{"formula": "Cu2ZnGeTe2S2", "sg": "Fmm2", "case": "for T = 300 K", "xc": "r²SCAN", "lattice thermal conductivity (kL) [W/mK]": 5.7, "lattice thermal conductivity κ_pure of isotopically pure material [W/mK]": 5.8, "κ_lat (grain size 100 nm) [W/mK]": 2.9, "phononic thermal diffusivity [mm²/s]": 3.3, "volumetric specific heat at constant volume [MJ/(m³ K)]": 1.72, "specific-heat-weighted anharmonic phonon linewidth in percent of frequency": 2.6}